Simulation summary

r2SCAN predicts that C on Si's site near the interface of nitrided SiO2 on the polar faces of 4H-SiC (1.9 Å inside amorphous SiO₂ from interface 2 between nitrided SiO₂ and the (0001̄) C face of 4H-SiC, 4-fold O-coordinated site) (remark: one site in one model; shallow levels aren't counted; includes a wider rearrangement of the stack; its rebonding leaves an atom further out short of a bond; involves a charge that breaks a bond of the interface's own) has a thermodynamically stable charge state with EF at the 4H-SiC valence band maximum of 1 e and a stable charge state at the CBM of 4H-SiC of -2 e.